HSE run on gallium mononitride, (Cd_Ga–Fe_Ga) defect complex, charge -1, spin 5/2, about Cs symmetry, nucleus: Ga with 4 N at 1.90 to 1.95 Å, 3.24 Å from the atom with the most spin, mean of 2 alike (remark: the isotropic part lacks core polarization) finished: smallest-magnitude principal value of the ⁶⁹Ga hyperfine tensor = 4.58 MHz, ⁶⁹Ga A-tensor eigenvalue of intermediate magnitude = 5.32 MHz, ⁶⁹Ga A-tensor eigenvalue of largest magnitude = 7.49 MHz
DFT-LDA run on Hf₀.₅Zr₀.₅O₂ + 3.12 at.% Be (cation basis), orthorhombic Pbca, antipolar, with 1.56% of O sites empty to balance the dopant charge, clamped to the polar phase's (111) plane at -2% biaxial strain, in its own lowest orientation, one quasi-random Zr16Hf15BeO63 cell (remark: not checked against measurements) finished: relative energy with respect to the ferroelectric Pca2_1 film = -14.3 meV per formula unit